{"compound": "iron", "space_group": "Im-3m", "system": "N_{i} defect, FM, p_NH3 = p_H2 = 1 bar, compound phases excluded", "method": "RPBE", "remark": "this method missed its lab check on heats of solution", "log10 of the solubility in N atoms per host atom (100 °C)": -9.4, "log10 of the solubility in N atoms per host atom (400 °C)": -4.4}